Calculated properties

| crystal | case | functional | remark | result |
|---|---|---|---|---|
| amorphous gallium-zinc oxide (1:2 Ga:Zn) | O atom (bonded to 1 Ga and 2 Zn; 3.29 Å from the defect) at an O vacancy holding one H (charge -1; as H on metal; the missing O was bonded to 4 Zn; nearest metals Zn at 1.7 Å, Zn at 2.0 Å, Zn at 2.3 Å, Zn at 2.7 Å and Zn at 3.3 Å) | r2SCAN | such values missed their lab check; a learned potential made the glass; it may ionize in a larger cell; metals trap two of the electrons, and in HSE06 such forms are almost never as stable as charge +1; includes a lasting rearrangement of the glass | NQCC C_Q for ¹⁷O 5.03 MHz; electric field gradient asymmetry parameter 0.77 |
| amorphous gallium-zinc oxide (5:1 Ga:Zn) | O atom (bonded to 3 Ga; 3.60 Å from the defect) at an O vacancy holding one H (charge +1; as H on metal; the missing O was bonded to 2 Ga and 1 Zn; nearest metals Ga at 1.8 Å, Ga at 2.2 Å, Zn at 2.4 Å, Ga at 2.9 Å and Ga at 3.1 Å) | r2SCAN | such values missed their lab check; a learned potential made the glass | NQCC C_Q for ¹⁷O 5.83 MHz; electric field gradient asymmetry parameter 0.67 |
| amorphous gallium-zinc oxide (1:1 Ga:Zn) | O atom (bonded to 2 Ga and 1 Zn; 3.90 Å from the defect) at interstitial H (charge -1; as H on metal; nearest metals Zn at 1.7 Å, Zn at 1.7 Å, Zn at 2.8 Å, Zn at 3.1 Å and Ga at 3.2 Å) | HSE06 on r2SCAN geometries | such values missed their lab check; a learned potential made the glass; usually not the lowest form at this charge | NQCC C_Q for ¹⁷O 4.14 MHz |
| amorphous indium gallium zinc oxide with an atomic ratio of In:Ga:Zn = 1:1:2 | O atom (bonded to 2 In and 1 Ga; 2.57 Å from the defect) at an O vacancy holding one H (charge -1; as H on metal; the missing O was bonded to 1 In, 1 Ga and 2 Zn; nearest metals In at 1.7 Å, Zn at 2.1 Å, Zn at 2.2 Å, Ga at 2.6 Å and Ga at 3.5 Å) | r2SCAN | such values missed their lab check; a learned potential made the glass; metals trap two of the electrons, and in HSE06 such forms are almost never as stable as charge +1 | NQCC C_Q for ¹⁷O -5.18 MHz; electric field gradient asymmetry parameter 0.54 |
| amorphous In-Ga oxide (In:Ga = 3:1) | O atom (bonded to 2 In and 1 Ga; 2.67 Å from the defect) at an O vacancy with one H 3.6 Å away (charge -1; as H on metal; the missing O was bonded to 3 In and 1 Ga; the metals nearest to the vacant site are Ga at 1.3 Å, In at 1.7 Å, In at 2.6 Å, In at 2.6 Å and In at 3.7 Å) | LAK on r2SCAN geometries | such values missed their lab check; a learned potential made the glass; metals trap two of the electrons, and in HSE06 such forms are almost never as stable as charge +1 | NQCC C_Q for ¹⁷O 5.12 MHz |
| amorphous In-Ga oxide (In:Ga = 1:2) | O atom (bonded to 1 In and 2 Ga; 2.73 Å from the defect) at an O vacancy holding one H (charge +1; as H on metal; the missing O was bonded to 2 In and 1 Ga; nearest metals Ga at 1.7 Å, In at 2.1 Å, In at 2.3 Å, Ga at 3.4 Å and Ga at 3.5 Å) | r2SCAN | such values missed their lab check; a learned potential made the glass | NQCC C_Q for ¹⁷O 6.36 MHz; electric field gradient asymmetry parameter 0.34 |
| amorphous indium-gallium oxide (1:1 In:Ga) | O atom (bonded to 2 In and 1 Ga at 1.88 to 2.13 Å), pristine, quenched model 7 | LAK on r2SCAN geometries | such values missed their lab check; a learned potential made the glass | NQCC C_Q for ¹⁷O 6.04 MHz |
| amorphous indium-zinc oxide (2:1 In:Zn) | O atom (bonded to 4 In; 2.43 Å from the defect) at interstitial H (charge +1; as a hydroxyl; nearest metals Zn at 2.5 Å, In at 2.6 Å, In at 2.6 Å, Zn at 2.7 Å and In at 2.8 Å) | r2SCAN | such values missed their lab check; a learned potential made the glass; the sign means little, as η is near 1 | NQCC C_Q for ¹⁷O 1.59 MHz; electric field gradient asymmetry parameter 0.91 |
| amorphous indium gallium zinc oxide with an atomic ratio of In:Ga:Zn = 10:1:1 | O atom (bonded to 4 In; 2.56 Å from the defect) at an O vacancy holding one H (charge -1; as H on metal; the missing O was bonded to 4 In; nearest metals In at 2.0 Å, In at 2.0 Å, In at 2.5 Å, In at 2.5 Å and Zn at 3.4 Å) | r2SCAN | such values missed their lab check; a learned potential made the glass; it may ionize in a larger cell; metals trap two of the electrons, and in HSE06 such forms are almost never as stable as charge +1 | NQCC C_Q for ¹⁷O -2.09 MHz; electric field gradient asymmetry parameter 0.44 |
| amorphous In-Ga-Zn oxide (In:Ga:Zn = 2:1:2) | O atom (bonded to 1 In and 3 Zn at 1.95 to 2.23 Å), defect-free, quenched sample 5 | LAK on r2SCAN geometries | such values missed their lab check; a learned potential made the glass | NQCC C_Q for ¹⁷O 2.62 MHz |
| amorphous indium gallium zinc oxide with an atomic ratio of In:Ga:Zn = 5:1:6 | O atom (bonded to 2 In and 2 Zn; 3.30 Å from the defect) at interstitial H (charge +1; as a hydroxyl; nearest metals Zn at 2.4 Å, Ga at 2.6 Å, Zn at 2.6 Å, Zn at 2.7 Å and In at 2.8 Å) | LAK on r2SCAN geometries | such values missed their lab check; a learned potential made the glass | NQCC C_Q for ¹⁷O 1.27 MHz |
| amorphous In-Zn oxide (In:Zn = 1:3) | O atom (of a hydroxyl; neighbours Zn at 1.94 Å (which has 4 O), In at 2.06 Å (6 O); H at 0.999 Å; 1.0 Å from the defect) at interstitial H (charge +1; as a hydroxyl; nearest metals Zn at 2.3 Å, Zn at 2.5 Å, In at 2.6 Å, In at 2.9 Å and Zn at 2.9 Å) | HSE06 on r2SCAN geometries | such values missed their lab check; a learned potential made the glass; includes a lasting rearrangement of the glass | NQCC C_Q for ¹⁷O -5.13 MHz; electric field gradient asymmetry parameter 0.89 |
| amorphous indium gallium zinc oxide with an atomic ratio of In:Ga:Zn = 1:4:1 | O atom (bonded to 1 In and 2 Ga; 2.83 Å from the defect) at an O vacancy holding one H (charge +1; as H on metal; the missing O was bonded to 1 In and 3 Ga; nearest metals Ga at 1.9 Å, Ga at 2.1 Å, Ga at 2.5 Å, In at 2.5 Å and Ga at 3.2 Å) | r2SCAN | such values missed their lab check; a learned potential made the glass | NQCC C_Q for ¹⁷O 5.59 MHz; electric field gradient asymmetry parameter 0.32 |
| melt-quenched amorphous InGaZnO4 (quench rate 3 K/ps) | O atom (bonded to 1 Ga and 2 Zn; 3.71 Å from the defect) at interstitial H (charge +1; as a hydroxyl; nearest metals Ga at 2.5 Å, In at 2.7 Å, Ga at 2.9 Å, In at 3.1 Å and Zn at 3.1 Å) | HSE06 on r2SCAN geometries | such values missed their lab check; a learned potential made the glass | NQCC C_Q for ¹⁷O 3.47 MHz |
| amorphous indium-gallium oxide (2:1 In:Ga) | O atom (bonded to 3 In and 1 Ga; 3.38 Å from the defect) at an O vacancy holding one H (charge +1; as H on metal; the missing O was bonded to 4 In; nearest metals In at 2.2 Å, In at 2.2 Å, In at 2.4 Å, In at 2.6 Å and In at 3.6 Å) | HSE06 on r2SCAN geometries | such values missed their lab check; a learned potential made the glass | NQCC C_Q for ¹⁷O -1.68 MHz |
| amorphous indium-gallium oxide (1:5 In:Ga) | O atom (bonded to 4 Ga; 3.82 Å from the defect) at interstitial H (charge +1; as a hydroxyl; nearest metals Ga at 2.3 Å, Ga at 2.5 Å, In at 2.5 Å, Ga at 2.6 Å and Ga at 3.0 Å) | LAK on r2SCAN geometries | such values missed their lab check; a learned potential made the glass | NQCC C_Q for ¹⁷O -2.71 MHz |
| amorphous indium gallium zinc oxide with an atomic ratio of In:Ga:Zn = 3:1:2 | O atom (bonded to 3 In and 1 Ga; 3.10 Å from the defect) at an O vacancy (charge 0; the missing O was bonded to 1 In and 2 Zn; nearest metals Zn at 1.7 Å, Zn at 1.8 Å, In at 1.8 Å, In at 3.2 Å and Ga at 3.5 Å) | LAK on r2SCAN geometries | such values missed their lab check; a learned potential made the glass | NQCC C_Q for ¹⁷O 2.66 MHz |
| amorphous indium gallium zinc oxide with an atomic ratio of In:Ga:Zn = 1:2:1 | O atom (bonded to 2 In, 1 Ga and 1 Zn; to 2 In and 1 Ga without the defect; 3.25 Å from the defect) at interstitial H (charge +1; as a hydroxyl; nearest metals Ga at 2.5 Å, Zn at 2.5 Å, Zn at 2.6 Å, In at 2.8 Å and Ga at 3.0 Å) | HSE06 on r2SCAN geometries | such values missed their lab check; a learned potential made the glass | NQCC C_Q for ¹⁷O 2.59 MHz |
| amorphous In-Ga-Zn oxide (In:Ga:Zn = 1:3:6) | O atom (bonded to 1 Ga and 3 Zn at 1.88 to 2.09 Å), defect-free, quenched sample 5 | LAK on r2SCAN geometries | such values missed their lab check; a learned potential made the glass | NQCC C_Q for ¹⁷O 2.69 MHz |
| amorphous indium gallium zinc oxide with an atomic ratio of In:Ga:Zn = 1:1:4 | O atom (bonded to 1 In and 3 Zn; 2.59 Å from the defect) at interstitial H (charge -1; as a hydroxyl; nearest metals Zn at 2.3 Å, Zn at 2.7 Å, Zn at 2.7 Å, Ga at 2.8 Å and In at 2.8 Å) | r2SCAN | such values missed their lab check; a learned potential made the glass; metals trap two of the electrons, and in HSE06 such forms are almost never as stable as charge +1; includes a lasting rearrangement of the glass | NQCC C_Q for ¹⁷O 3.94 MHz; electric field gradient asymmetry parameter 0.07 |
| amorphous indium gallium zinc oxide with an atomic ratio of In:Ga:Zn = 2:1:1 | O atom (bonded to 3 In; to 4 In without the defect; 3.29 Å from the defect) at interstitial H (charge +1; as a hydroxyl; nearest metals Zn at 2.6 Å, In at 2.7 Å, In at 3.0 Å, In at 3.0 Å and In at 3.0 Å) | HSE06 on r2SCAN geometries | such values missed their lab check; a learned potential made the glass; includes a lasting rearrangement of the glass | NQCC C_Q for ¹⁷O 5.64 MHz |
| amorphous indium gallium zinc oxide with an atomic ratio of In:Ga:Zn = 3:2:1 | O atom (bonded to 2 In and 2 Ga; 3.52 Å from the defect) at interstitial H (charge -1; as a hydroxyl; nearest metals Ga at 2.6 Å, In at 2.7 Å, In at 2.8 Å, In at 3.0 Å and In at 3.4 Å) | LAK on r2SCAN geometries | such values missed their lab check; a learned potential made the glass; it may ionize in a larger cell; metals trap two of the electrons, and in HSE06 such forms are almost never as stable as charge +1 | NQCC C_Q for ¹⁷O -2.20 MHz |
| In2O3 in the amorphous state | O atom (bonded to 4 In; 3.01 Å from the defect) at interstitial H (charge -1; as H on metal; nearest metals In at 1.9 Å, In at 2.0 Å, In at 2.8 Å, In at 3.3 Å and In at 3.6 Å) | HSE06 on r2SCAN geometries | such values missed their lab check; a learned potential made the glass; usually not the lowest form at this charge | NQCC C_Q for ¹⁷O 2.67 MHz |
| amorphous In-Zn oxide (In:Zn = 1:2) | O atom (bonded to 2 In and 2 Zn; 3.01 Å from the defect) at an O vacancy (charge 0; the missing O was bonded to 1 In and 3 Zn; nearest metals Zn at 1.7 Å, Zn at 1.8 Å, In at 2.2 Å, Zn at 2.7 Å and In at 3.0 Å) | r2SCAN | such values missed their lab check; a learned potential made the glass; it may ionize in a larger cell; includes a lasting rearrangement of the glass | NQCC C_Q for ¹⁷O 1.63 MHz; electric field gradient asymmetry parameter 0.13 |